{"formula": "SnGe4S2Te3", "sg": "Cm, #8", "case": "neutral antisite S on the Ge sublattice (site 1 of 4), calculated in a cell of 30 atoms", "xc": "r2SCAN meta-GGA", "calculated gap between filled and empty levels [eV]": 0.000}
{"formula": "Sc2RuSn(110) surface", "sg": "P4/mmm, #123", "case": "film thickness 9.1 Å", "xc": "HSE06 hybrid DFT", "calculated band gap [eV]": 0.0}
{"formula": "TaCo2P2", "sg": "P-3m1, #164", "xc": "GGA-PBEsol", "density of states within about 0.4 eV of the Fermi level [states/eV per atom]": 0.565}
{"formula": "SrIn5", "sg": "P6/mmm, #191", "case": "neutral O interstitial defect, Sr-rich environment, 36 atoms per supercell", "xc": "HSE06 hybrid DFT", "remark": "doubtful: it includes the strain energy of another functional's geometry", "defect formation energy [eV]": -2.4}